First-principles data

r2SCAN meta-GGA run on CaAg2P4O12 [P4/nbm] finished: gap slope with pressure = -7.7 meV/GPa, calculated gap slope with log volume = 0.64 eV, calculated least direct gap slope with log volume = 0.78 eV, hydrostatic bulk modulus = 83.2 GPa
r2SCAN meta-GGA run on AgCrTeO6 [Cc] finished: electron density of states mass = 3.3 m_e, effective density of conduction states at 300 K = 1.5e+20 per cm³, distance to the next conduction band of its spin = 0.49 eV, hole mass = 7.5 m_e, hole density of states mass = 12 m_e, effective density of valence states at 300 K = 9.9e+20 per cm³